Simulation summary

| crystal | space group | system | theory | remark | frequency of the lowest Γ-point optical mode (negative values denote imaginary frequencies) [1/cm] |
|---|---|---|---|---|---|
| trigonal CGe3Si2 | P3m1, No. 156 | - | DFT (LDA) | - | 73.67 |
| NaAlSnO4 | I-4 | - | DFT (r2SCAN) | - | 140.5 |
| orthorhombic Au6Hg2Pt3Zn | Cmm2, No. 35 | (100) plane strained biaxially by +1% | PET-OMat-S (machine-learned potential) | - | 36.23 |
| cubic AlCoMn2 | F-43m, No. 216 | -0.5% uniaxial deformation along [001] | DFT (PBEsol) | doubtful | 257.8 |
| monoclinic BrTeTl3 | C2/m, No. 12 | (100) plane strained biaxially by +1.5% | SevenNet-l3i5 (machine-learned potential) | - | 14.40 |
| monoclinic H2S3SeY2 | Pm, No. 6 | uniaxial [010] strain of +1.5%, laterally clamped | PET-OMat-S+D3(BJ) (machine-learned potential) | - | 63.82 |
| cubic BiLiMgPt | F-43m, No. 216 | - | DFT (r2SCAN) | - | 74.37 |
| orthorhombic Ga2IrSc | Cmcm, No. 63 | +1.5% uniaxial deformation along [010] | PET-OMat-S (machine-learned potential) | - | 66.26 |
| tetragonal As4In2MgSn | I-42m, No. 121 | at a pressure of 2 GPa | hybrid DFT (HSE06) | - | 57.78 |
| rhombohedral AlCdO4Sc | R3m, No. 160 | - | DFT (r2SCAN) | - | 82.65 |
| tetragonal AlCo3Ga2 | P4/mmm, No. 123 | - | PET-OMat-S (machine-learned potential) | - | 127.4 |
| CoHgC4N4Se3S | P1 | on the lattice of CdHgC4N4Se3S | MACE-MPA-0 (machine-learned potential) | - | 23.86 |
| cubic Cs3IO | Pm-3m, No. 221 | with the lattice vectors of Rb3OI | DFT (PBEsol) | - | -116.6 |
| tetragonal Ag2BeSnTe4 | I-42m, No. 121 | - | PET-OMAD-S (machine-learned potential) | - | 41.64 |
| Zr5In3 | Cmmm | on the lattice of Ti5In3 | PET-OMat-S (machine-learned potential) | - | 87.92 |
| orthorhombic AgLiTe | Cmme, No. 67 | - | MACE-MPA-0 (machine-learned potential) | - | 19.56 |